ErRuSi in Pnma by GGA-PBE -> shear modulus 55.5 GPa, Young's modulus 147 GPa
RbKNaSb in F-43m, cubic by r²SCAN+rVV10 -> shear modulus 10 GPa, Young's modulus 25 GPa